Calculated properties

Q: What does ωB97X-D3(BJ) give for gaseous Hf(OiPr)3⁺ (singlet, cation of: triisopropoxohafnium)?
A: The zero-point vibrational energy is 8.076 eV.

Task: estimate the r2SCAN+rVV10 result for GaN (wurtzite), Zn content 25% and Hf content 25% of cation sites (stress-free, one quasi-random Ga24Zn12Hf12N48 cell, uniform polarization reversal through the layered hexagonal structure) (remark: not checked against measurements).
Answer: activation barrier for ferroelectric switching 191.8 meV per formula unit, energy offset of the reversed-polarization state from the starting state, without dopant migration -4.2 meV per formula unit and P_s along c (ΔP/2) 115.6 μC/cm2

Q: What does DD-PBE0 on HSE06 geometries give for a F_O-Vac_Al pair in alpha-Al2O3 (charge 0, spin 1, about C1 symmetry, nucleus: O with 3 Al at 1.87 to 1.94 Å, with the most spin, mean of 2 alike)?
A: The ¹⁷O A_iso is -27.6 MHz, the ¹⁷O axial hyperfine parameter b with A∥ = a + 2b is -63.6 MHz, the electric quadrupole interaction constant eQV_zz/h of O-17 is -13.9 MHz and the net unpaired spin inside the atomic Voronoi polyhedron is 0.823 electrons.

Task: estimate the CCSD(T)//ωB97X-D3(BJ) result for gaseous MoF3Cl (name: chlorotrifluoromolybdenum) (remark: not checked against measurements; a large triples correction).
Answer: VIE 9.62 eV

Task: estimate the r2SCAN on r2SCAN+rVV10 geometries result for a nitrogen vacancy located in the (10-10) 180° domain wall of wurtzite-structure GaN (the zigzag inversion boundary IDB*, charge +3, one defect per 99 Å² of wall, wall moving held flat) (remark: not checked against measurements; uncorrected for its images' field, which can attract the wall).
Answer: activation energy for the domain wall to step through the defect (easier direction) 2.318 eV, energy barrier for the domain wall to step through the defect in the harder direction 3.080 eV, E_a for domain-wall motion past the defect (overall, easy direction) 3.892 eV and maximum cumulative energy rise as the domain wall passes the defect, harder direction 3.911 eV

Task: estimate the non-spin-polarized r2SCAN+rVV10//rev-vdW-DF2 result for the SiI2* → SiI* + I* step on a CoSi(100) slab (remark: the same calculation in rev-vdW-DF2 missed its lab check; these minima needn't be the lowest).
Answer: E_a,fwd (from the adjacent pre-TS minimum) 0.264 eV and reverse reaction barrier, E_b,rev, from the minimum reached by downhill relaxation from the TS to the product side 0.082 eV

Q: What does PBEsol on HSE06 geometries give for the mean line of the regular O atoms inside the amorphous SiO2 on the channel's lower face in a stack of Al2O3 on Si(001) with an interfacial SiO2 layer (remark: one small model of the interface)?
A: The standard deviation of the initial-state O 1s core-level shift across atoms is 0.26 eV.

Q: What does r2SCAN give for an O atom (neighbours Ga at 1.85 Å (which has 4 O), Ga at 1.86 Å (3 O), In at 2.15 Å (5 O); 3.1 Å from the defect) at an O vacancy holding one H (charge 0; as H on metal; the missing O was bonded to 3 Ga; nearest metals Ga at 1.7 Å, Ga at 2.0 Å, Ga at 2.1 Å, Ga at 3.4 Å and Ga at 3.6 Å) in amorphous indium gallium zinc oxide with an atomic ratio of In:Ga:Zn = 1:3:2 (remark: not checked against measurements; a learned potential made the glass; this form is never the stable one in HSE06)?
A: The ¹⁷O a_iso is -64.0 MHz, the ¹⁷O hyperfine coupling A_xx (smallest-magnitude principal value) is -41.0 MHz, the intermediate-magnitude ¹⁷O A-tensor principal component is -42.0 MHz and the ¹⁷O hyperfine principal value (largest in magnitude) is -108 MHz.

Q: What does rev-vdW-DF2//r2SCAN+rVV10 give for the reaction Si(nPr)(OMe)3 → Si(nPr)(OMe)2* + OMe* (Si(nPr)(OMe)3 = trimethoxy(propyl)silane) on amorphous Ta2O5 with 4.7 OH/nm² (1.27 nm² cell) (remark: not checked against measurements; one patch of a glass that a learned potential made; the slab has a lower form)?
A: The ΔE_r for forming the adsorbed products from the non-interacting reactants, with the surface annealed is -1.33 eV.

Q: What does PBE0-D3(BJ) give for the gas-phase reaction BH3(NCMe) → BH3 + MeCN (NCMe: acetonitrile)?
A: The d_reactant(B-N), leaving ligand is 1.535 Å, the total Wiberg-Mayer bond order to the leaving ligand is 0.85, the relaxed force constant of the cleaved bond, before cleavage is 234 N/m, the q_Bader(leaving ligand) in the reactant is -0.08 e and the electronic dissociation energy to unrelaxed fragments is 179 kJ/mol.

Task: estimate the ωB97M-V//r2SCAN+rVV10 result for CoCp(CO)2 adsorbed on amorphous SiO2 with 4.1 OH per nm² (coverage 0.69 per nm², intact) (remark: the same calculation in r2SCAN+rVV10 missed its lab check; one small patch, and a learned potential made the glass; the surface is metastable, as it has a lower form).
Answer: adsorption energy (negative if bound) -0.85 eV

Q: What does harmonic transition-state theory on rev-vdW-DF2 give for the elementary step cyclo[C(CC)CHCHC(CH2)CHCH]* + O* -> cyclo[C(CC)CHCHC(CH)CHCH]* + OH* on the Ru(0001) surface (remark: this method missed its lab check on barriers)?
A: The log10 of the forward rate constant in s⁻¹ at 200 °C, per site at unit coverages is -2.9, the log10 of the forward rate constant in s⁻¹ at 300 °C, per site at unit coverages is -0.1, the log10 of the forward rate constant in s⁻¹ at 400 °C, per site at unit coverages is 1.9 and the log10(k_rev/s⁻¹) at 300 °C, per site at unit coverages is 5.9.

Task: estimate the ωB97X-D3(BJ) result for gaseous HfMe(NMe2)2⁻ (singlet, anion of: bis(dimethylamido)(methyl)hafnium).
Answer: distance from central Hf to ligand C 2.256 Å, distance from central Hf to ligand N 2.068 Å, smallest C–Hf–N valence angle 113 deg, maximum bond angle θ(C-Hf-N) 130 deg and N–Hf–N angle 112 deg

Task: estimate the PBEsol result for a-Ir80B20 (melt-quenched) (remark: a learned potential made the glass).
Answer: ρ 19.7 g/cm³

Task: estimate the RPBE//rev-vdW-DF2 result for Al-terminated Al3Ti(110) with an adlayer of NH3 (1.4 nm² cell) (remark: not checked against measurements; at best metastable in rev-vdW-DF2).
Answer: average adsorption energy per adsorbate at a coverage of 5.7 nm⁻² (negative if bound) -0.12 eV

Q: What does ωB97X-D3(BJ) give for gaseous Rh(thd)(CO)⁻ (doublet, anion of: carbonyl(2,2,6,6-tetramethyl-3,5-heptanedionato)rhodium)?
A: The net Hirshfeld charge on the Rh atom is -0.02 e, the Hirshfeld charge on the 2,2,6,6-tetramethyl-3,5-heptanedionato ligand is -0.60 e, the Hirshfeld fragment charge of CO is -0.38 e, the Hirshfeld spin population on the Rh atom is 0.91, the Hirshfeld spin population on the 2,2,6,6-tetramethyl-3,5-heptanedionato ligand is 0.06 and the Hirshfeld spin population on the carbonyl ligand is 0.03.

Q: What does transition-state theory with Eckart tunneling on r2SCAN-D4//ωB97X-D3(BJ) give for the vapor-phase conversion of Si(CH3)3(N(CH3)2) to SiH(CH3)2(N(CH3)2) through ligand exchange with Si2H6 (coproduct CH3SiH2SiH3) (remark: not checked against measurements)?
A: The log₁₀ of the rate coefficient in cm³ molecule⁻¹ s⁻¹ at 100 °C in the high-pressure limit is -53.1, the log₁₀ of the rate coefficient in cm³ molecule⁻¹ s⁻¹ at 200 °C in the high-pressure limit is -45.2, the log₁₀ of the rate coefficient in cm³ molecule⁻¹ s⁻¹ at 300 °C in the high-pressure limit is -40.1 and the log₁₀ of the rate coefficient in cm³ molecule⁻¹ s⁻¹ at 400 °C in the high-pressure limit is -36.5.

Task: estimate the B3LYP-D4/C-PCM with no outer waters result for the aqueous [NbOF(OH)3(H2O)]⁻ ion (distorted octahedral, singlet).
Answer: d(Nb–F) 1.999 Å, Nb–O(oxo) bond distance 1.751 Å, shortest Nb–OH bond length 1.985 Å, longest Nb–OH bond length 2.016 Å and Nb–O distance to the aqua ligand 2.537 Å

Task: estimate the LAK on r2SCAN geometries result for an O atom (bonded to 2 In and 2 Ga; 2.66 Å from the defect) at interstitial H (charge -1; as H on metal; nearest metals Ga at 1.8 Å, In at 2.0 Å, Ga at 2.9 Å, In at 2.9 Å and In at 3.0 Å) in amorphous InGaZnO4 (remark: such values missed their lab check; a learned potential made the glass; usually not the lowest form at this charge).
Answer: ¹⁷O C_Q 3.14 MHz

Q: What does transition-state theory on r2SCAN+rVV10 give for MoCl5 adsorbed on a full inhibitor layer of ethanol (bound by EtOH → C2H5O* + ½ H2; 4.2 per nm²), less one molecule per cell, on bare platinum(111) (1.67 nm² cell, gas at 10 Pa) (remark: not checked against measurements; with estimated vibrations)?
A: The log10 of the equilibrium fractional coverage of the molecular (non-dissociated) precursor state at 400 °C, ignoring its reactions is -0.8.

Task: estimate the ωB97M-V//PBE0-D3(BJ) result for the gas-phase reaction Si(nPr)(OMe)3 → SiH(OMe)3 + propene (remark: not checked against measurements).
Answer: reaction enthalpy change, ΔH_rxn (298 K) 127.2 kJ/mol, ΔG_r at 298 K and 1 bar 74 kJ/mol, ΔG_r at 500 K and 1 bar 36 kJ/mol and ΔG_r at 700 K and 1 bar -2 kJ/mol

Task: estimate the r2SCAN result for a Ru_Sc center in Al3Sc (space group Pm-3m, No. 221) (remark: not checked against measurements).
Answer: heat of solution of ruthenium (references: bulk Ru and bulk Sc) 1.55 eV

Q: What does r2SCAN+rVV10 give for the reaction HCl(g) → Cl(surface) + 1/2 H2(g) on Ni(111) surface carrying 1.6 adsorbed chlorine atoms per nm², with no termination before adsorption (0.62 nm² cell) (remark: this method missed its lab check)?
A: The mean ΔE_rxn from zero up to this coverage is -1.60 eV.

Task: estimate the RPBE ΔSCF on r2SCAN+rVV10 geometries result for a surface W atom (bonded to H and 10 W, and to Mo of the adsorbate; level with the adsorbate-free surface's top heavy atom) beside reacted Mo(NMe2)4 (split into C8H22MoN4 (on W) and 2 × H (on W)) on clean (110) surface of tungsten (coverage 0.88 per nm²) (remark: its lab check passed, but had no case like this; other products may be lower).
Answer: E_B(W 4f7/2) (E_F = 0, calibrated to one experimental line) 31.08 eV and tungsten 4f7/2 core-electron binding energy shift (ΔCEBE) from the same level in the substrate -0.31 eV